PBEsol gives MgTiZn2 in Fm-3m (remark: without LO-TO splitting) a highest zone-center phonon frequency of 275 cm⁻¹. PBEsol predicts that orthorhombic Ca2PdPtN2 (calcium palladium platinum nitride) in Pmmm (remark: without LO-TO splitting) has a highest zone-center phonon frequency of 926 cm⁻¹. r2SCAN+rVV10 gives trigonal MoTaSnSe6 (molybdenum tantalum tin selenide) in P3m1 (remark: without LO-TO splitting) a highest zone-center phonon frequency of 287 cm⁻¹. PBEsol predicts that hexagonal ordered W0.5Mo0.5Si in P-6m2 (remark: without LO-TO splitting) has a highest zone-center phonon frequency of 441 cm⁻¹. BEEF-vdW predicts that cubic LiZrRhPb intermetallic in F-43m (remark: without LO-TO splitting) has a highest zone-center phonon frequency of 346 cm⁻¹. r2SCAN gives hexagonal ordered Fr3SeI0.5Br0.5 in P-6m2 (+1% isotropic strain within the (0001) plane) (remark: without LO-TO splitting) a highest zone-center phonon frequency of 139 cm⁻¹. r2SCAN gives monoclinic PbZn2SeTe2 in Cm (in the unit cell of PbCd2SeTe2) (remark: without LO-TO splitting) a highest zone-center phonon frequency of 186 cm⁻¹. MACE-MPA-0 (machine-learned potential) predicts that cubic TiVMoCo intermetallic in F-43m (remark: without LO-TO splitting) has a highest zone-center phonon frequency of 215 cm⁻¹. r2SCAN gives rhombohedral CdIn4P4S in R3m (remark: without LO-TO splitting) a highest zone-center phonon frequency of 331 cm⁻¹. r2SCAN predicts that CoCrO3 in R-3 (remark: doubtful: the run may have ended in a false, metastable or unconverged electronic or spin state; without LO-TO splitting) has a highest zone-center phonon frequency of 626 cm⁻¹. r2SCAN gives rhombohedral PbSi3CGe3 in R3m (remark: without LO-TO splitting) a highest zone-center phonon frequency of 738 cm⁻¹. PET-OMat-S (machine-learned potential) predicts that rhombohedral ordered Sn0.4Ge0.6S0.2Se0.8 in R3m (remark: without LO-TO splitting) has a highest zone-center phonon frequency of 239 cm⁻¹. MACE-MPA-0 (machine-learned potential) gives rhombohedral MgHg2Zn4O7 (magnesium mercury zinc oxide) in R3m (remark: without LO-TO splitting) a highest zone-center phonon frequency of 552 cm⁻¹. SOGGA gives tetragonal LaNiAl3 intermetallic in I4mm (remark: without LO-TO splitting) a highest zone-center phonon frequency of 327 cm⁻¹. r2SCAN+D3(BJ) predicts that ZrS3 in P21/m (+0.75% uniaxial strain along [100]) (remark: without LO-TO splitting) has a highest zone-center phonon frequency of 543 cm⁻¹. In the lab, unstrained ZrS3 (P21/m) shows a highest zone-centre phonon of 529 cm⁻¹ (298 K, Ag mode, Raman). Stillinger-Weber (force field) gives orthorhombic Zn2HgSTe2 in Imm2 (remark: without LO-TO splitting) a highest zone-center phonon frequency of 410 cm⁻¹.